| Formula | Symmetry | Method | Remark | Elastic Debye temperature [K] |
|---|---|---|---|---|
| Zr2PtGeSi | C2/m | PET-OMat-S (machine-learned potential) | - | 347.3 |
| Al6Pd5 | C2/m | PBEsol | doubtful: it relaxed to a cell whose proportions differ from the given one's by over 8% | 395.1 |
| InGa4AsSb4 | Cm | PET-MAD-S 1.6 (machine-learned potential) | - | 247.9 |
| Ba2SrCaO4 | P4/mmm | PBEsol | - | 376.2 |